When In3AlAs4 (Cm) (-1% biaxial strain in the (001) plane) is calculated with GGA-PBEsol, the lattice constant a is 13.86 Å, the b is 4.186 Å, the c-axis lattice parameter is 7.369 Å, the ρ_calc is 5.285 g/cm³, the average nearest-neighbor distance is 2.533 Å and the min. In–1NN distance is 2.597 Å.
When ordered PdTe0.5Se1.5 (Pc, monoclinic) (-4.5% (001) biaxial strain) is calculated with rev-vdW-DF2, the lattice constant a is 6.086 Å, the b is 6.030 Å, the ρ_calc is 7.346 g/cm³, the average nearest-neighbor distance is 2.503 Å, the min. Te–1NN distance is 2.619 Å and the strain perpendicular to the (001) plane is 11.54 %.
When ordered MgIn0.5Ga1.5O4 (R-3m, rhombohedral) (+0.8% (0001) biaxial strain) is calculated with GGA-PBEsol, the lattice constant a is 6.024 Å, the c-axis lattice parameter is 14.92 Å, the ρ_calc is 5.319 g/cm³, the average nearest-neighbor distance is 2.013 Å, the min. Ga–1NN distance is 2.009 Å and the longest Ga–X distance (X = first-shell neighbor) is 2.058 Å.
We ran PBE+U on Gd3Ir4Cd8 (Fm-3m, cubic) and found that its lattice constant a is 13.58 Å.
We ran GGA-PBEsol on a 2D sheet of In3Al2GaSe4Te2 (uniaxial ε = +0.75% along the shortest lattice translation) and found that its lattice constant a is 3.995 Å, its b is 20.45 Å, its average nearest-neighbor distance is 2.530 Å, its out-of-plane distance between the outermost atoms is 5.546 Å, its min. Ga–1NN distance is 2.435 Å and its longest Ga–X distance (X = first-shell neighbor) is 2.606 Å.
When ordered Hf0.4Ti0.6N (I4/mmm, tetragonal) is calculated with GGA-PBEsol, the lattice constant a is 3.077 Å, the c-axis lattice parameter is 21.68 Å, the ρ_calc is 9.234 g/cm³ and the average nearest-neighbor distance is 2.102 Å.
Experiment gives PtCu (R-3m) a = 2.7, c = 12.9 Å (L1_1 (rhombohedral, ordered)). Experiment gives PtCu (hongshiite, R-3m) a density of 15.63 g/cm³. When L1₁-ordered PtCu is calculated with GGA-PBE, the lattice constant a is 2.736 Å, the c-axis lattice parameter is 13.00 Å, the ρ_calc is 15.29 g/cm³, the average nearest-neighbor distance is 2.681 Å, the min. Pt–1NN distance is 2.681 Å and the longest Pt–X distance (X = first-shell neighbor) is 2.736 Å.
In the lab, Ni2In (β, B8, P63/mmc) at ambient pressure shows a = 4.19, c = 5.15 Å. When hexagonal Ni2In (P63/mmc, hexagonal) (at 8 GPa) is calculated with GGA-PBE, the lattice constant a is 4.249 Å, the c-axis lattice parameter is 5.155 Å, the ρ_calc is 9.568 g/cm³, the average nearest-neighbor distance is 2.495 Å, the min. In–1NN distance is 2.453 Å and the longest In–X distance (X = first-shell neighbor) is 2.771 Å.
When ZnSn3O4 (I4mm) is calculated with PBE+D3(BJ), the lattice constant a is 5.442 Å, the c-axis lattice parameter is 9.211 Å, the ρ_calc is 5.912 g/cm³, the average nearest-neighbor distance is 2.102 Å, the min. Zn–1NN distance is 2.021 Å and the longest Zn–X distance (X = first-shell neighbor) is 2.021 Å.
We ran rev-vdW-DF2 on AlB5N4P2 (P3m1, trigonal) and found that its lattice constant a is 2.872 Å, its c-axis lattice parameter is 19.43 Å, its ρ_calc is 2.381 g/cm³, its average nearest-neighbor distance is 1.683 Å, its min. P–1NN distance is 1.732 Å and its longest P–X distance (X = first-shell neighbor) is 1.734 Å.
When La2NP (R-3m, rhombohedral) is calculated with GGA-PBE, the lattice constant a is 3.986 Å, the c-axis lattice parameter is 19.93 Å, the ρ_calc is 5.863 g/cm³, the average nearest-neighbor distance is 2.786 Å, the min. P–1NN distance is 2.956 Å and the longest P–X distance (X = first-shell neighbor) is 2.956 Å.
We ran GGA-PBEsol on BaAl2ZrO6 (R32, rhombohedral) (at 2 GPa) and found that its lattice constant a is 5.316 Å, its c-axis lattice parameter is 13.02 Å, its ρ_calc is 5.916 g/cm³, its average nearest-neighbor distance is 1.984 Å, its min. Ba–1NN distance is 2.475 Å and its longest Ba–X distance (X = first-shell neighbor) is 2.841 Å.